We ran r²SCAN on rhombohedral Os9Re (space group No. 160) and found that its bulk modulus B_0 is 426 GPa.

When monoclinic AlFeLi2O4 (space group No. 10) is calculated with r²SCAN+U, the bulk modulus B_0 is 143 GPa.

We ran r²SCAN on cubic KSnBr3 (potassium tin tribromide) (space group No. 198) and found that its bulk modulus B_0 is 11 GPa.

We ran r²SCAN+rVV10 on K2GeBr6 (space group Fm-3m) and found that its bulk modulus B_0 is 19 GPa.